DFT results

tetragonal TiVN2 in P4/mmm, (110) facet, thickness t = 6.2 Å | GGA-PBEsol | E_surf: 1.35 J/m^2
trigonal TaNbN2 in P-3m1, (10-10) facet, thickness t = 5.1 Å | GGA-PBE | E_surf: 2.02 J/m^2